DFT results

compound; space group; system; theory; formation energy [eV]
IrGe2; C2/m; neutral Ge vacancy (4-fold site), 36-atom cell, Ge-rich; PET-MAD-S 1.6 (machine-learned potential); 1.1